Calculated properties

With DFT (PBEsol), we obtain for neutral interstitial germanium in ordered Sn₀.₂₅Ge₀.₇₅Te [Cm] (24-atom supercell, referenced to the pure elements) a defect formation enthalpy ΔHf of 1.99 eV.
With DFT (PBEsol), we obtain for a neutral In-on-Ga antisite (site 1 of 2) in Ga2AlInO6 [R3] (40-atom cell, from the pure elements) a defect formation enthalpy ΔHf of 1.34 eV.
With PET-MAD-S 1.6 (machine-learned potential), we obtain for a neutral W-on-Mo antisite in WMoSeTe3 [P3m1] (24-atom cell, from the pure elements) (remark: doubtful: it includes the strain energy of another functional's geometry) a defect formation enthalpy ΔHf of 0.72 eV.
Calculations on neutral copper on the platinum site in L11 CuPt [R3̄m] (in the copper-rich limit, using a cell of 32 atoms) with DFT (PBEsol) yield a defect formation enthalpy ΔHf of -0.03 eV.
Calculations on neutral tungsten on the tantalum site in Al₁₂WNbTa₂ [Pmmm] (32-atom supercell, referenced to the pure elements) with DFT (PBE) (remark: doubtful: it includes the strain energy of another functional's geometry) yield a defect formation enthalpy ΔHf of 0.88 eV.
Calculations on a neutral Al vacancy in In2GaAlSb4 [P1] (32-atom cell, from the pure elements) with r2SCAN meta-GGA yield a defect formation enthalpy ΔHf of 2.76 eV.
With DFT-LDA, we obtain for the neutral molybdenum vacancy in NbMoS₄ [P6̄m2] (24-atom supercell, referenced to the pure elements) (remark: doubtful: it includes the strain energy of another functional's geometry) a defect formation enthalpy ΔHf of 6.99 eV.
With PET-OMat-S+D3(BJ) (machine-learned potential), we obtain for the neutral indium vacancy in Al₂InScO₆ [R3] (40-atom supercell, referenced to the pure elements) a defect formation enthalpy ΔHf of 7.29 eV.
With MACE-MPA-0 (machine-learned potential), we obtain for neutral interstitial hafnium in tetragonal hafnia (in the hafnium-rich limit, using a cell of 24 atoms) a defect formation enthalpy ΔHf of 6.23 eV.
With optB88-vdW, we obtain for the neutral tungsten vacancy (next to 6 Se) in ordered WS₀.₅Se₁.₅ [P3m1] (24-atom supercell, referenced to the pure elements) (remark: doubtful: it includes the strain energy of another functional's geometry) a defect formation enthalpy ΔHf of 4.40 eV.
Calculations on neutral bromine on the chlorine site in ordered Na₃OBr₀.₅Cl₀.₅ [Fm3̄m] (40-atom supercell, referenced to the pure elements) with r2SCAN meta-GGA yield a defect formation enthalpy ΔHf of 0.20 eV.
Calculations on the neutral silicon vacancy (site 1 of 2) in ordered Ba₀.₇₅Sr₀.₂₅Si₂ [R32] (24-atom supercell, referenced to the pure elements) with PET-OMat-S (machine-learned potential) yield a defect formation enthalpy ΔHf of 0.46 eV.
With r2SCAN meta-GGA, we obtain for neutral interstitial tantalum in NbTaO₅ [Pm] (28-atom supercell, referenced to the pure elements) (remark: doubtful: it includes the strain energy of another functional's geometry) a defect formation enthalpy ΔHf of 1.10 eV.
Calculations on neutral nitrogen at an interstitial site in Al₃NiPt [Cm] (in-plane strain: -0.5% biaxial, plane: (112̄0), cell size: 30 atoms, μi = μi(pure element)) with DFT (PBEsol) yield a defect formation enthalpy ΔHf of 0.29 eV.
Calculations on neutral oxygen at an interstitial site in Al₆MoTi [C2/m] (24-atom supercell, referenced to the pure elements) with DFT (PBE) yield a defect formation enthalpy ΔHf of -1.82 eV.
With DFT (PBEsol), we obtain for the neutral phosphorus vacancy (site 3 of 3) in B₆P₅N [Cm] (36-atom supercell, referenced to the pure elements) a defect formation enthalpy ΔHf of 4.89 eV.
Calculations on neutral aluminum on the scandium site in ordered Sc₀.₇₅Al₀.₂₅N [P4̄3m] (32-atom supercell, referenced to the pure elements) with PET-OMat-S+D3(BJ) (machine-learned potential) yield a defect formation enthalpy ΔHf of 0.75 eV.
With PET-MAD-S 1.6 (machine-learned potential), we obtain for neutral interstitial selenium in Sn₃SeTe₂ [P3̄m1] (24-atom supercell, referenced to the pure elements) a defect formation enthalpy ΔHf of 1.50 eV.
With MACE-MPA-0 (machine-learned potential), we obtain for neutral boron at an interstitial site in SnInAg₉Sb [P4mm] (24-atom supercell, referenced to the pure elements) a defect formation enthalpy ΔHf of 2.40 eV.
With MACE-MPA-0 (machine-learned potential), we obtain for the neutral oxygen vacancy (next to 2 Ti and 1 Zr) in ordered Zr₀.₅Ti₀.₅O₂ [I4̄m2] (in-plane strain: -1% biaxial, plane: (001), cell size: 30 atoms, μi = μi(pure element)) a defect formation enthalpy ΔHf of 4.71 eV.
With r2SCAN+rVV10, we obtain for neutral tungsten on the sulfur site (site 2 of 6) in MoW₂S₆ [Cm] (36-atom supercell, referenced to the pure elements) (remark: doubtful: it includes the strain energy of another functional's geometry) a defect formation enthalpy ΔHf of 6.28 eV.
Calculations on a neutral Ge vacancy (site 1 of 2) in SnGeSi3 [R3m] (30-atom cell, from the pure elements) with r2SCAN meta-GGA (remark: doubtful: it includes the strain energy of another functional's geometry) yield a defect formation enthalpy ΔHf of 3.96 eV.
Calculations on the neutral zirconium vacancy in B11 AgZr (in the zirconium-rich limit, using a cell of 32 atoms) with DFT (PBEsol) yield a defect formation enthalpy ΔHf of 2.88 eV.
Calculations on the neutral indium vacancy (site 2 of 2) in GaIn₂Sb₃ [P3m1] (24-atom supercell, referenced to the pure elements) with r2SCAN+D4 (remark: doubtful: it includes the strain energy of another functional's geometry) yield a defect formation enthalpy ΔHf of 2.74 eV.
With SevenNet-0 (machine-learned potential), we obtain for a neutral H interstitial in InGa2Al3N6 [P3m1] (36-atom cell, from the pure elements) a defect formation enthalpy ΔHf of 0.60 eV.
Calculations on the neutral antimony vacancy (next to 3 Al and 1 In) in Al₂In₄P₃Sb₃ [P3m1] (36-atom supercell, referenced to the pure elements) with DFT (PBEsol) yield a defect formation enthalpy ΔHf of 3.13 eV.
Calculations on neutral silver on the arsenic site in Ag₄SrAsSb [R3m] (28-atom supercell, referenced to the pure elements) with r2SCAN meta-GGA yield a defect formation enthalpy ΔHf of 1.42 eV.
Calculations on a neutral N vacancy (next to 1 In and 5 Sc) in Sc3In2N5 [C2/m] (30-atom cell, from the pure elements) with SevenNet-l3i5 (machine-learned potential) yield a defect formation enthalpy ΔHf of 3.14 eV.
Calculations on the neutral iron vacancy in Fe₂CaPAs [I4mm] (25-atom supercell, referenced to the pure elements) with DFT (PBE) yield a defect formation enthalpy ΔHf of 0.82 eV.
Calculations on the neutral tin vacancy (site 2 of 2) in ordered Cd₀.₅Zn₀.₅SnO₃ [R3] (40-atom supercell, referenced to the pure elements) with SevenNet-l3i5 (machine-learned potential) yield a defect formation enthalpy ΔHf of 9.25 eV.
Calculations on the neutral antimony vacancy (site 3 of 3) in BiSb₃SeTe₅ [Cm] (30-atom supercell, referenced to the pure elements) with r2SCAN+rVV10 yield a defect formation enthalpy ΔHf of 2.05 eV.
With SevenNet-l3i5 (machine-learned potential), we obtain for neutral fluorine at an interstitial site in Si₃C₂ [R3̄m] (in the silicon-rich limit, using a cell of 40 atoms) a defect formation enthalpy ΔHf of 0.54 eV.